A free-standing 1.36 nm diameter [110] nanowire of cubic Sc-Al compound ScAl (Pm-3m) (36 atoms per repeat, as Al18Sc18, 300 K, current along the wire) was studied in PBEsol on rescaled r2SCAN geometries (remark: not checked against measurements; functionals differ widely on its moments), where its ballistic conductance equals 3.72 G₀, its Sharvin conductance per unit area equals 0.202 ×10¹⁵ S/m², its Sharvin conductance per unit area relative to the bulk value equals 0.531, its (σ/τ)/(σ/τ)_bulk at equal constant τ equals 0.181 and its ratio of majority-spin to total ballistic conductance equals 54 %.